Calculated properties

Compound & Symmetry & Case & Functional & Result & experimental value \\
\hline
BaSn(BO$_{3}$)$_{2}$ & R$\bar{3}$, No. 148 & evaluated at temperature T = 300 K & DFT (r2SCAN) & κ$_{L}$,a 5.2 W/mK; κ$_{lat}$ (b axis) 5.2 W/mK; phonon thermal conductivity parallel to c 2.5 W/mK & thermal conductivity 5.3 W/(m K) (dolomite type, ceramic), thermal conductivity 5.4 W/(m K) (commercial low-temperature co-fired ceramic) \\
Lu$_{3}$(SeO$_{3}$)$_{4}$F & P6$_{3}$, No. 173 & evaluated at temperature T = 300 K & DFT (r2SCAN) & lattice contribution to the thermal conductivity 1.2 W/mK; isotopically pure lattice thermal conductivity 1.2 W/mK; κ$_{L}$ at 100 nm grain size 1.0 W/mK; phonon thermal diffusivity D$_{ph}$ 0.56 mm²/s; volumetric specific heat at constant volume 2.13 MJ/(m³ K); mode-heat-capacity-weighted average anharmonic linewidth as a percentage of frequency 3.0 & - \\
LaBN2 & P-1 & at 300 K & DFT (r2SCAN) & lattice contribution to the thermal conductivity 4.0 W/mK; isotopically pure lattice thermal conductivity 4.0 W/mK; κ$_{L}$ at 100 nm grain size 2.7 W/mK; phonon thermal diffusivity D$_{ph}$ 1.9 mm²/s; volumetric specific heat at constant volume 2.06 MJ/(m³ K); mode-heat-capacity-weighted average anharmonic linewidth as a percentage of frequency 1.3 & - \\
Ca2YbRuO6 & P21/c & at 600 K & DFT (r2SCAN) & lattice contribution to the thermal conductivity 2.1 W/mK; isotopically pure lattice thermal conductivity 2.1 W/mK; κ$_{L}$ at 100 nm grain size 1.8 W/mK; phonon thermal diffusivity D$_{ph}$ 0.68 mm²/s; volumetric specific heat at constant volume 3.12 MJ/(m³ K); mode-heat-capacity-weighted average anharmonic linewidth as a percentage of frequency 5.3 & - \\